Task: estimate the transition-state theory on r2SCAN+rVV10 result for tricarbonyl(trimethylenemethane)ruthenium adsorbed on a full inhibitor layer of ethanol (bound by EtOH → C2H5O* + ½ H2; 4.2 per nm²) on bare Pt(111) slab (1.67 nm² cell, gas at 10 Pa) (remark: not checked against measurements; the reference layer relaxed to a lower form; with estimated vibrations).
Answer: common logarithm of the fraction of sites occupied by the intact molecule at equilibrium at 250 °C, disregarding reactions -9.5

Q: What does ωB97M-V//ωB97X-D3(BJ) give for gaseous BN⁺ (cation of: boron mononitride)?
A: The spin degeneracy of the electronic ground state is 4.

Q: What does ωB97X-D3(BJ) give for gaseous Ni(CO)(PH3) (name: carbonyl(phosphine)nickel)?
A: The Ni–C distance is 1.738 Å, the Ni–P distance is 2.168 Å and the C-Ni-P bond angle is 168 deg.

Task: estimate the PBEsol on rescaled r2SCAN geometries result for a free-standing 0.64 nm thick (110) film of IrAl (Pm-3m) (3 atomic layers, with 7.9 O atoms/nm² adsorbed in an ordered layer on the top face).
Answer: electronic density of states D(E_F) per atom of the conducting material 0.453 states/(eV atom)

Q: What does LAK on r2SCAN geometries give for Bi-doped 3C-SiC (F-43m) with 6.25% of the Si sites substituted (3.0×10²¹ cm⁻³) (periodic array of neutral dopants, at the undoped r2SCAN lattice, no spin-orbit coupling) (remark: the same calculation in HSE06 missed its lab check)?
A: The Drude effective mass of the dopant-free host with as many conduction electrons, modelled with rigid bands is 0.419 m_e and the unscreened plasma energy E_p for an equal density of conduction electrons in the frozen band structure of the undoped crystal is 3.15 eV.

Task: estimate the r2SCAN with spin–orbit coupling result for D022 titanium trialuminide (D022 structure) (remark: not checked against measurements).
Answer: ballistic conductance per unit area across the (001) plane 0.497 ×10¹⁵ S/m², ballistic conductance per unit area across the (100) plane 0.551 ×10¹⁵ S/m², ballistic conductance per unit area across the (110) plane 0.494 ×10¹⁵ S/m², ballistic conductance per unit area across the (101) plane 0.546 ×10¹⁵ S/m², ballistic conductance per unit area across the (111) plane 0.504 ×10¹⁵ S/m² and ⟨G/A⟩ in the ballistic limit, averaged over all plane normals 0.524 ×10¹⁵ S/m²

Q: What does LDA give for AlN, layered hexagonal, buckling suppressed by constraint, Lu dopant on 8.33% of cation sites (clamped to the wurtzite phase's (0001) plane at +2% biaxial strain, one quasi-random Al44Lu4N48 cell) (remark: not checked against measurements)?
A: The ΔE relative to the wurtzite film is 224.8 meV per formula unit.

Q: What does HSE06 on r2SCAN geometries give for an O atom (bonded to 2 Ga and 1 Zn at 1.80 to 1.97 Å) in InGaZnO4 quenched into the amorphous state at 270 K ps⁻¹ (defect-free, quenched sample 3) (remark: such values missed their lab check; a learned potential made the glass)?
A: The ¹⁷O quadrupolar coupling constant C_Q is 5.25 MHz.

Task: estimate the transition-state theory on rev-vdW-DF2//r2SCAN+rVV10 result for the reaction GeH4 → GeH3* + H* on Ge(100)-(2×1), with one H on each dimer atom (1.28 nm² cell, gas at 10 Pa) (remark: this method missed its lab check on sticking probabilities; with estimated vibrations).
Answer: common logarithm of the net per-site reaction rate in s⁻¹ at 150 °C, competition from other reactions ignored -15.3, common logarithm of the net per-site reaction rate in s⁻¹ at 250 °C, competition from other reactions ignored -11.8, common logarithm of the net per-site reaction rate in s⁻¹ at 350 °C, competition from other reactions ignored -9.7 and common logarithm of the net per-site reaction rate in s⁻¹ at 450 °C, competition from other reactions ignored -9.5

Task: estimate the PBEsol on r2SCAN geometries result for Ni diffusion by exchange with a vacancy in molybdenum (Im-3m, #229) (on Mo's site, paired with a vacancy of Mo) (remark: the same calculation in r2SCAN missed its lab check on differences between solutes).
Answer: intrinsic diffusion activation energy (equilibrium vacancies) 3.81 eV and activation energy of diffusion at a fixed vacancy concentration 0.83 eV

Task: estimate the HSE result for Te on S's site in free-standing monolayer 1T-HfS2 (remark: such sites, shapes and spins missed their lab check).
Answer: total magnetic moment (spin only) in charge state +2 0.0 Bohr magnetons, shortest Te–S bond length, charge state +2 2.46 Å, atomic charge of Te by Bader partitioning, total charge +2 -0.12 e, total magnetic moment (spin only) in charge state +1 1 Bohr magnetons, shortest Te–Hf bond length, charge state +1 2.95 Å and atomic charge of Te by Bader partitioning, total charge +1 -0.54 e

Task: estimate the rev-vdW-DF2 result for the SiCl4 adsorption complex on clean Cu(100) (coverage 0.99 per nm², reacted: split into SiCl3 (on Cu) and Cl (on Cu), 1 Si-Cl bond opened) (remark: the same calculation in r2SCAN+rVV10 missed its lab check; other products may be lower).
Answer: reaction energy for chemisorption from the gas, with reaction at the surface (negative = exothermic) -1.51 eV

Q: What does HSE06 on r2SCAN+rVV10 geometries give for the ML HfSe2/ML In2S3 vdW heterostructure (In2S3 in the polar α-In2Se3 phase) (1×1 on 1×1 cells, the polar layer strained to fit, the polar layer's dipole towards HfSe2, which lies on its fourfold side) (remark: not checked against measurements)?
A: The E_VBM(Γ) − E_vac (top side) is -5.798 eV, the fraction of the VBM state localized on layer 1 from the bottom is 100 %, the fraction of the VBM state localized on layer 2 from the bottom is 0.00 %, the M-point conduction-band minimum (CBM) measured from the upper-surface vacuum level is -4.827 eV, the CBM weight on layer 1 from the bottom is 1 % and the CBM weight on layer 2 from the bottom is 99 %.

Task: estimate the rev-vdW-DF2//r2SCAN+rVV10 result for the reaction SiMe3Cl → SiMe3* + Cl* (dissociative adsorption) on bare monoclinic HfO2(-111) (1.31 nm² cell) (remark: r2SCAN+rVV10 missed its lab check on barriers; a lower path may exist).
Answer: E_a (relative to the adsorbed state) 0.50 eV, transition-state energy relative to the separated reactants -0.19 eV, activation energy for the back reaction 1.67 eV and energetic span of the reaction path (largest rise from any state to a later one) 0.50 eV

Task: estimate the r²SCAN result for Fe substituting for Ga at a prismatic stacking fault (PSF) on (11-20) in gallium nitride (P6_3mc, #186) (with a shift of 1/2[1-101], charge 0).
Answer: Bader charge of Fe at the site nearest the fault plane 1.51 e, nearest-neighbour distance of Fe at the site closest to the fault plane 1.941 Å, Q_Bader(Fe), far from the fault 1.54 e, nearest-neighbor distance of Fe far from the fault 1.966 Å and V_rel (far from the fault) 0.9 Å^3

Task: estimate the r²SCAN result for interstitial Mo in a-SiCN:H with 39 at.% H (charge 0, mean over cells) (remark: the glass is a bond-switching model).
Answer: Bader charge of Mo at the start of migration 0.90 e, M_tot (initial state of migration) 1 Bohr magnetons, distance from Mo to its nearest atom at the start of migration 1.80 Å and E_strain(IS) of the amorphous host, migration 6.26 eV

Task: estimate the PBE0-D3(BJ) on r2SCAN+rVV10 geometries result for one Ar atom in amorphous GeS2 (at one cell's lowest site, centred 3.25 Å from the nearest atom of the undisturbed glass, closest contact Ar to Ge 3.40 Å) (remark: not checked against measurements; a learned potential made the glass).
Answer: solution energy (relative to the free gas, negative if bound) -0.13 eV

Task: estimate the ωB97M-V//ωB97X-D3(BJ) result for the gas-phase dissociative electron attachment e⁻ + AlMe2(OH) → AlMe2 + OH⁻ (remark: not checked against measurements).
Answer: thermochemical threshold E_th(0 K) 3.97 eV

Task: estimate the LDA result for polar orthorhombic (Pca21) Hf0.5Zr0.5O2 with Se on 3.12% of the anion sites (stress-free, one quasi-random Hf16Zr16O62Se2 cell, single domain, axis 1 the long one and 3 along the polarization as counted from fluorite) (remark: not checked against measurements).
Answer: piezoelectric coefficient e33 -1.83 C/m², piezoelectric coefficient e31 -0.93 C/m², piezoelectric coefficient e32 -1.88 C/m², piezoelectric coefficient e15 -0.19 C/m² and piezoelectric coefficient e24 0.56 C/m²

Q: What does GGA-PBEsol give for monoclinic (P21/c) ZrO2 with Al on 12.5% of the cation sites and Nb on 12.5% of the cation sites (stress-free, one quasi-random Zr24Al4Nb4O64 cell) (remark: not checked against measurements)?
A: The minimum pseudocubic lattice parameter is 5.059 Å, the intermediate pseudocubic lattice constant is 5.098 Å and the longest edge of the pseudocubic cell is 5.290 Å.

Task: estimate the CCSD(T)//ωB97X-D3(BJ) result for the reaction V(NH2)4(g) → V(NH2)3(g) + NH2(g) (remark: not checked against measurements; some of this molecule's thresholds have a large triples correction).
Answer: BDE at 0 K 3.46 eV

Task: estimate the B2GP-PLYP-D3(BJ)//ωB97X-D3(BJ) result for the gas-phase dissociative ionization e⁻ + GaMe2(NEtMe) → GaMe2 + NEtMe⁺ (rearranged) + 2 e⁻ (remark: not checked against measurements).
Answer: thermochemical threshold E_th(0 K) 8.63 eV

Task: estimate the PBEsol on r2SCAN geometries result for interstitial He at the coherent twin boundary on (111) in C (Fd-3m) (charge 0) (remark: not checked against measurements).
Answer: segregation energy at the lowest-energy site in the fault (negative = bound) -1.396 eV

Q: What does r2SCAN + Landauer transport give for the Σ33 (441)[1-10] symmetric tilt grain boundary in bcc W (remark: this method missed its lab check; may not be converged)?
A: The RA product is 1.50 fΩ m², the electron reflection coefficient R (mean) is 55.1 % and the Landauer G/A is 0.3664 ×10¹⁵ S/m².